- Mg2Pt2SnO6(OH)4 (R-3, #148): r2SCAN formation enthalpy -1.41 eV atom⁻¹